{"compound": "Cu2H", "space_group": "No. 12", "system": "neutral hydrogen-site vacancy (V(H)), 36-atom host supercell", "method": "DFT (r2SCAN)", "average outward displacement of the defect's nearest neighbors [Å]": -0.042, "greatest distance moved by any host atom [Å]": 0.049}
{"compound": "ordered ZnTe0.25Se0.75", "space_group": "No. 215", "method": "Stillinger-Weber (force field)", "Hill-averaged shear modulus G_H [GPa]": 32.85, "Young's modulus (Voigt–Reuss–Hill average) [GPa]": 85.57, "Γ-point frequency of the computational cell's topmost phonon branch [cm-1]": 323.4, "alloy formation enthalpy from the F-43m parent compounds ZnSe and ZnTe [meV/atom]": 17.43}
{"compound": "Al4CoNiRu2", "space_group": "No. 65", "system": "iridium-on-ruthenium substitution (Ir(Ru)), Ir doping level: 25%", "method": "DFT-LDA", "D(E) averaged from about 0.4 eV below to about 0.4 eV above E_F [states/eV per atom]": 0.437}
{"compound": "(010) SiWZr surface", "space_group": "No. 46", "system": "thickness t = 12.5 Å", "method": "DFT (PBEsol)", "work function φ [eV]": 3.47}
{"compound": "MoSSe", "space_group": "No. 164", "system": "arsenic-on-selenium substitution (As(Se)), site fraction 1/8", "method": "PBE+D3(BJ)", "a-axis lattice constant [Å]": 3.222, "lattice parameter c [Å]": 12.22, "mean distance between the dopant and its 3 nearest neighbours [Å]": 2.553, "relative change in volume per atom [%]": -0.937}
{"compound": "(100) CSi5 surface", "space_group": "No. 119", "system": "d_slab = 7.1 Å, hydrogen termination", "method": "DFT-LDA", "remark": "doubtful: it includes the strain energy of another functional's geometry", "E_surf with the bulk solid and H2 molecules as reference states [J m⁻²]": -0.418}
{"compound": "ordered Ba0.5Sr0.5Hf0.25Zr0.75O3", "space_group": "No. 99", "method": "DFT (PBEsol)", "density ρ [g cm⁻³]": 6.349, "avg. NN distance r_NN [Å]": 2.236, "a-axis lattice constant [Å]": 5.871, "lattice parameter c [Å]": 8.302, "average distance from Hf to its 6 nearest neighbors [Å]": 2.069, "average distance from Zr to its 6 nearest neighbors [Å]": 2.078}
{"compound": "AsGaIn2Sb2", "space_group": "No. 8", "system": "aluminum-on-gallium substitution (Al(Ga)), site fraction 1/6", "method": "DFT (PBE)", "energy of substitution [eV]": -0.10}
{"compound": "CuInO2", "space_group": "No. 194", "system": "nitrogen-on-oxygen substitution (N(O)), N doping level: 6.25%", "method": "DFT (PBEsol)", "largest local magnetic moment (spin contribution) [μB]": 0.179}
{"compound": "BeFeNiSi", "space_group": "No. 216", "system": "neutral beryllium-on-nickel antisite defect (Be(Ni)), 32-atom host supercell", "method": "DFT (PBEsol)", "average outward displacement of the defect's nearest neighbors [Å]": -0.029, "greatest distance moved by any host atom [Å]": 0.037}
{"compound": "(010) Cl4MnNa2 surface", "space_group": "No. 55", "system": "thickness t = 6.0 Å", "method": "DFT (PBE)", "IP [eV]": 5.41}
{"compound": "NiAu", "space_group": "C2/m", "system": "(001) surface, 12.9 Å film", "method": "DFT (PBEsol)", "avg. NN distance r_NN [Å]": 2.523, "slab thickness between the outermost nuclei [Å]": 11.34, "smallest interatomic separation [Å]": 2.425}